| compound | space group | theory | remark | magnetic moment [μB/atom] |
|---|---|---|---|---|
| Ag$_{7}$BiCr$_{8}$Zr$_{8}$S$_{32}$ | Fmm2 | r²SCAN | the magnetic order is undecided | 0.46 |